[DFT (r2SCAN)] Ni2GaAl2 in P-3m1: volume = 13.5 Å³/atom
[hybrid DFT (HSE06)] ordered Mg0.25Cd0.25Zn0.5Te in R3m, #160, carriers: both: least vertical distance from the holes' band to the next, near its edge, in HSE06 = 0.14 eV, greater of the two carriers' density-of-states masses in HSE06 = 0.61 mₑ
[r²SCAN+rVV10] ordered PbTe0.5Se0.5 in R-3m, #166: shear modulus = 29 GPa, Young's modulus = 72 GPa
[DFT (r2SCAN)] GeSiB38As38 in P1, (01-1-1) surface: surface energy = 1.67 J/m2
[hybrid DFT (HSE06)] SnICl in Pnma, #62: calculated band gap = 3.11 eV
[DFT (r2SCAN)] MgRhAl4 in Pmma, #51, spin-orbit: if heavy: phonon-limited resistivity at 300 K along the best direction = 10.54 μΩ cm, ratio of the highest to the lowest resistivity by direction = 2.42, phonon-limited resistivity at 77 K by Ziman's formula in r2SCAN, with any correction for spin-orbit coupling = 2.14 μΩ cm, rise of the phonon-limited resistivity with temperature at 300 K in r2SCAN, with any correction for spin-orbit coupling = 0.381 % per K, Drude lifetime of the electrons at 300 K in r2SCAN, with any correction for spin-orbit coupling = 14.5 fs, plasma energy in r2SCAN, with any correction for spin-orbit coupling = 4.49 eV
[Boltzmann equation in r²SCAN] ordered TlAgHg0.5Zn1.5As2Se6 in P1, #1: share of the lattice thermal conductivity that is tunnelling between modes in r2SCAN at 300 K = 52 %, ratio of the best direction's lattice thermal conductivity to the worst's at 300 K by the Boltzmann equation in r2SCAN = 1.07, lattice thermal conductivity in its worst direction at 300 K by the Boltzmann equation in r2SCAN = 0.28 W/(m K), mean width of the phonons, as a share of their frequency, in r2SCAN at 300 K = 4.9 %, mean lattice thermal conductivity at 300 K by the Boltzmann equation in r2SCAN = 0.29 W/(m K)
[DFT (r2SCAN)] BaCuZn12 in Fm-3c, #226, spin-orbit: if heavy: phonon-limited resistivity at 300 K along the best direction in r2SCAN, with any correction for spin-orbit coupling = 24.29 μΩ cm, ratio of the highest to the lowest resistivity by direction in r2SCAN, with any correction for spin-orbit coupling = 1.00, phonon-limited resistivity at 77 K by Ziman's formula = 4.11 μΩ cm, rise of the phonon-limited resistivity with temperature at 300 K in r2SCAN, with any correction for spin-orbit coupling = 0.356 % per K, Drude lifetime of the electrons at 300 K in r2SCAN, with any correction for spin-orbit coupling = 17.5 fs, plasma energy in r2SCAN, with any correction for spin-orbit coupling = 3.39 eV
[DFT (r2SCAN)] MgPdF6 in R-3: density = 4.26 g/cm³, energy above competing phases = -68 meV/atom, cohesive energy = 3.73 eV/atom [experimental value: density 4.21 g/cm³ (LiSbF6 type, X-ray)]
[DFT (r2SCAN)] Ni3Si2 in Pmmn, (102) surface, no spin: work function = 4.92 eV
[DFT (r2SCAN)] Ba6LaY(BO3)6 in R-3, #148: shear modulus = 35 GPa, Young's modulus = 89 GPa
[DFT (r2SCAN)] CuCrTe2 in P-3m1: formation energy = -0.22 eV/atom